Computed values

SrCa2MnAsF5 in P6_3mc, No. 186
functional: r²SCAN+U
net spin moment: 0.0 Bohr magnetons per atom

hafnium iron cobalt hydride (HfFeCoH3) in C2, No. 5
functional: GGA-PBEsol
net spin moment: 0.0 Bohr magnetons per atom

Sr2CoRh3 intermetallic in R-3m, No. 166
functional: r²SCAN
net spin moment: 0.0 Bohr magnetons per atom

praseodymium(III) hydride (PrH3) in Pnnm, No. 58
functional: GGA-PBEsol
remark: 4f moments left out
net spin moment: 0.0 Bohr magnetons per atom

iron vanadium oxide (Fe7V3O16) in P1, No. 1
functional: r²SCAN+U
remark: the magnetic order is undecided
net spin moment: 0.3 Bohr magnetons per atom

nickel hafnium oxide (NiHf2O6) in P4_2/mnm, No. 136
functional: r²SCAN+U
net spin moment: 0.0 Bohr magnetons per atom

gallium aluminum oxide (Ga3AlO6) in P2/m, No. 10
functional: r²SCAN
net spin moment: 0.0 Bohr magnetons per atom

CsMnO2 in I41/amd
functional: r²SCAN+U
net spin moment: 1.0 Bohr magnetons per atom